{"formula": "H interstitial near the interface between Al₂O₃ and In-terminated InAs(001)", "case": "0.9 Å into the amorphous Al2O3 from interface 2, the lower cation-terminated (001) face of InAs against Al2O3, bonded to 1 O at charge +1, bonded to 1 Al at charge -1", "xc": "r²SCAN", "remark": "one site in one model; one charge is only metastable; includes a wider rearrangement of the stack; not converged with the cell's size; its depth differs with its charge; the same calculation in HSE06 missed its lab check", "E(+1/-1) − EV, with EV of InAs [eV]": 1.24}
{"formula": "H interstitial near the interface between HfO₂ and In-terminated InAs(001)", "case": "1.3 Å into the InAs from interface 1, the upper cation-terminated (001) face of InAs against HfO2, bonded to 1 O at charge +1, bonded to 1 O at charge -1", "xc": "r²SCAN", "remark": "one site in one model; one charge is only metastable; the H stays a proton, with its electrons on the stack's own atoms; its depth differs with its charge; the same calculation in HSE06 missed its lab check", "E(+1/-1) − EV, with EV of InAs [eV]": 0.74, "E(0/-1) − EV, with EV of InAs [eV]": -0.72}